DFT results

LiMgPtAl (space group F-43m, no. 216) / r2SCAN meta-GGA / reflection dip wavelength λ_dip: 400 nm / dip reflectivity R_dip: 15 %
ZrTa₃Si₂ (space group Fmm2, no. 42) / r2SCAN meta-GGA / Fermi-level density of states g(EF) in the presence of SOC: 0.57 per eV per atom / cohesive energy with SOC: 6.88 eV per atom
KNaGa₂I₄ (space group P2/m, no. 10) / r2SCAN+rVV10 / avg. Bader charge (K): 0.80 e / avg. Bader charge (Na): 0.87 e / avg. Bader charge (Ga): 0.57 e / avg. Bader charge (I): -0.71 e
RbMn(SeO₄)₂ (space group P-1, no. 2) / r2SCAN meta-GGA / net magnetization: 0.00 μB/atom
La₂AgSi (space group Amm2, no. 38) / r2SCAN meta-GGA / elastic constant C11: 93.9 GPa / elastic constant C12: 39.1 GPa / elastic constant C13: 40.0 GPa / elastic constant C22: 92.9 GPa / elastic constant C23: 41.7 GPa / elastic constant C33: 88.5 GPa
Sc₂Cu₅Zn₁₂ (space group R-3m, no. 166) / r2SCAN meta-GGA / cell volume per atom: 14.2 Å3/atom
Sr2ZrSe4 (space group Pbam) / r2SCAN+rVV10 / elastic constant C11: 83.9 GPa / elastic constant C12: 39.4 GPa / elastic constant C13: 31.4 GPa / elastic constant C22: 65.0 GPa / elastic constant C23: 35.5 GPa / elastic constant C33: 91.0 GPa
Yb(IO₃)₃·2H₂O (space group P-1, no. 2) / r2SCAN+rVV10 / elastic constant C11: 99.7 GPa / elastic constant C12: 17.5 GPa / elastic constant C13: 24.7 GPa / elastic constant C22: 44.7 GPa / elastic constant C23: 13.2 GPa / elastic constant C33: 75.7 GPa
HgBi₂ (space group C2/c, no. 15) / r2SCAN+rVV10 / 5d orbital population per Hg atom (occupied states): 10 / normalized first moment of the occupied Hg 5d projected density of states about EF: -7.24 eV / 6s orbital population per Bi atom (occupied states): 1.9 / normalized first moment of the occupied Bi 6s projected density of states about EF: -10.96 eV / 6p orbital population per Bi atom (occupied states): 3.2 / normalized first moment of the occupied Bi 6p projected density of states about EF: -2.78 eV
ScPd₆Au (space group P4/mmm, no. 123) / r2SCAN meta-GGA / L*: 80 / a* value: -5 / CIE b*: -6 / C* value in CIELAB color space: 8
Ti₆AuSn (space group Pm-3, no. 200) / r2SCAN meta-GGA / 3d orbital population per Ti atom (occupied states): 3.0 / normalized first moment of the occupied Ti 3d projected density of states about EF: -1.19 eV / 5d orbital population per Au atom (occupied states): 9.4 / normalized first moment of the occupied Au 5d projected density of states about EF: -5.49 eV / 5s orbital population per Sn atom (occupied states): 1.3 / normalized first moment of the occupied Sn 5s projected density of states about EF: -8.43 eV
HfVCo (space group Amm2, no. 38) / r2SCAN meta-GGA / Hf 5d PDOS at EF (states/eV/Hf atom): 0.62 / V 3d PDOS at EF (states/eV/V atom): 0.83 / Co 3d PDOS at EF (states/eV/Co atom): 0.77
KReF₈ (space group P4/nmm, no. 129) / r2SCAN meta-GGA / electron density-of-states effective mass: 19 mₑ / effective density of states at the conduction band edge at room temperature: 2.1e+21 cm⁻³ / energy difference between the first and second conduction bands: 0.00 eV / hole effective mass: 17 mₑ / hole DOS mass mdh: 14 mₑ / effective DOS Nv (T = 300 K): 1.4e+21 cm⁻³
Y3Al4Ge2 (space group C2/m) / r2SCAN meta-GGA / worst-axis resistivity scaling figure of merit ρ0 × λ: 31.4 ×10⁻¹⁶ Ω m²
C₈H₂Mn₂O₆ (space group R-3, no. 148) / r2SCAN+rVV10 / cell volume per atom: 25.7 Å3/atom
W₂Mo₅ (space group R-3m, no. 166) / r2SCAN meta-GGA / L*: 81 / a* value: 1 / CIE b*: -1 / C* value in CIELAB color space: 1